Calculated properties

r²SCAN run on Ga4N3P (No. 156) finished: mean atomic volume = 13.4 Å^3/atom
r²SCAN run on C15 LaNi2 (Fd-3m) finished: density of states within about 0.2 eV of the Fermi energy = 0.552 states/eV per atom
PET-OMAD-S (machine-learned potential) run on ordered In0.5Ga0.25Al0.25N (No. 156), P3m1 ordering, 30% unlike pairs finished: mean atomic volume = 13.2 Å^3/atom
r²SCAN run on SbAuNAs (No. 160), under an applied pressure of 3 GPa finished: mean atomic volume = 20.5 Å^3/atom